MgAg<sub>2</sub>SiS<sub>4</sub> [P-42m, No. 111] by PET-OMat-S (machine-learned potential) → incompressibility 58 GPa
NaMgAu<sub>2</sub>In<sub>2</sub> [P-3m1, No. 164] by PET-MAD-S 1.6 (machine-learned potential) → incompressibility 48 GPa
GaTaO<sub>4</sub> [F-43m, No. 216] by MACE-MPA-0 (machine-learned potential) → incompressibility 80 GPa
LaInS<sub>3</sub> [Pnma, No. 62] by PET-OMat-S (machine-learned potential) → incompressibility 62 GPa
La<sub>2</sub>Co<sub>4</sub>ZnGe<sub>3</sub> [P-4m2, No. 115] by MACE-MPA-0 (machine-learned potential) → incompressibility 104 GPa
Sc3Al2N5 [Immm] by PET-OMAD-S (machine-learned potential) → incompressibility 218 GPa
KCdYF<sub>6</sub> [P312, No. 149] by HSE06 hybrid DFT → incompressibility 26 GPa
LaYS2 [P4/mmm] by HSE06 hybrid DFT → incompressibility 93 GPa
Sr4OSe3 [Pmmm] by GGA-PBEsol → incompressibility 51 GPa
Hg<sub>4</sub>SSe<sub>2</sub>Te [Pmm2, No. 25] by DFT-LDA → incompressibility 55 GPa
Ga<sub>4</sub>NAs<sub>2</sub>Sb [I-42m, No. 121] by GGA-PBEsol → incompressibility 81 GPa
TiNbSiC [P-3m1, No. 164] by PET-OMat-S (machine-learned potential) → incompressibility 177 GPa
NbNiSi [I4/mmm, No. 139] by MACE-MPA-0 (machine-learned potential) → incompressibility 208 GPa
AuNiSb [F-43m, No. 216] by HSE06 hybrid DFT → incompressibility 123 GPa
MgYNO [P4/mmm, No. 123] by GGA-PBEsol → incompressibility 157 GPa
ordered Hf<sub>2.5</sub>Zr<sub>0.5</sub>As<sub>4</sub> [I-4, No. 82] by PET-OMAD-S (machine-learned potential) → incompressibility 121 GPa
Al3P2As [Imm2] by DFT-LDA → incompressibility 85 GPa
Cs<sub>4</sub>KCuO<sub>2</sub>S [P4/mmm, No. 123] by MACE-MPA-0+D3(BJ) (machine-learned potential) → incompressibility 24 GPa
Cs<sub>2</sub>TeO<sub>4</sub> [I4/mmm, No. 139] by GGA-PBEsol (remark: doubtful: it relaxed to a cell whose proportions differ from the given one's by over 8%) → incompressibility 42 GPa
Li<sub>2</sub>AcGaSe<sub>3</sub>S [Cm, No. 8] by PET-OMat-S+D3(BJ) (machine-learned potential) → incompressibility 54 GPa
Ta2W4Mo [R-3m] by PET-OMat-S (machine-learned potential) → incompressibility 261 GPa
Mg<sub>4</sub>Mn<sub>4</sub>SiGe<sub>3</sub> [I4mm, No. 107] by SevenNet-0 (machine-learned potential) → incompressibility 53 GPa
Y2HfNiCu2Al3 [Amm2] by SevenNet-l3i5 (machine-learned potential) → incompressibility 92 GPa
ZnHgS2 [P3m1] by DFT-LDA → incompressibility 72 GPa
LiScIrSb [F-43m, No. 216] by MACE-MPA-0 (machine-learned potential) → incompressibility 154 GPa
KFeO<sub>3</sub> [R3, No. 146] by MACE-MPA-0+D3(BJ) (machine-learned potential) → incompressibility 51 GPa
Ge<sub>5</sub>Sb<sub>3</sub> [Pm-3m, No. 221] by MACE-MPA-0 (machine-learned potential) → incompressibility 57 GPa
FeIr<sub>4</sub> [I4/m, No. 87] by GGA-PBEsol (remark: not the ground state) → incompressibility 321 GPa
HfZr<sub>2</sub>Cu [P4/mmm, No. 123] by HSE06 hybrid DFT → incompressibility 106 GPa
Ti<sub>3</sub>Cu<sub>4</sub>Ge<sub>2</sub> [P-62m, No. 189] by GGA-PBEsol → incompressibility 156 GPa
Mg<sub>2</sub>Zr<sub>2</sub>Ga [I4/mmm, No. 139] by GGA-PBEsol → incompressibility 70 GPa
Zn<sub>3</sub>SeTe<sub>2</sub> [Cc, No. 9] by SevenNet-0+D3(BJ) (machine-learned potential) → incompressibility 54 GPa